ωB97M-V/SMD//B3LYP-D4 with no outer waters predicts that [RhCl(H2O)5]²⁺(aq) (octahedral coordination, spin singlet) has a WBI(Rh–Cl) of 0.61, a minimum Rh–water Wiberg bond order of 0.27 and a maximum Rh–OH₂ Wiberg bond index of 0.36.
DD-r2SCAN predicts that substitutional Se on the O site in monoclinic hafnium(IV) oxide (P21/c) (O site in a shell of 4 Hf, mean radius 2.20 Å, charge states +4 and +3 with net moments of 0 μB and 1 μB respectively, the +3 state being metastable) (remark: it has rearranged away from the named sites; one charge is never the lowest (negative U); an unsure charge correction; such values missed their lab check) has an emission bandwidth at 0 K for electron capture by a center of charge +4 of 0.59 eV.
r2SCAN+rVV10 gives TiCl4 on the bare molybdenum (110) surface (molecularly adsorbed at 0.89 per nm²) (remark: partly dissociated, with a bond stretched by over 18%; at best metastable, as a reacted form is lower in r2SCAN+rVV10) a Bader net charge on the adsorbed molecule or its fragments of -1.28 e and a change in surface work function due to the adsorbate of -0.30 eV.
ωB97M-V//ωB97X-D3(BJ) predicts that the polar dissociation of an isolated GeH2FCl molecule to GeH2F⁺ and Cl⁻ by electron impact (remark: not checked against measurements) has a 0 K thermochemical threshold energy of 8.80 eV.